Computed values

Calculations on Sc2InGaSe6 in R3 with SevenNet-0 (machine-learned potential) yield an energy of formation of -1.02 eV/atom.
Calculations on PbMgSe2 in P3m1 with HSE06@PBE yield a theoretical band gap of 1.57 eV.
With DFT (LDA), we obtain for RbGaCuAs2 in P-4m2 (at 4 GPa) a change in volume of -7.972 %.
Calculations on BaSb2 in P21/m (+3% [010] uniaxial strain) with DFT-PBE yield an energy relative to the unstrained cell of 5.130 meV/atom and a uniaxial stress, positive in tension of 1.446 GPa.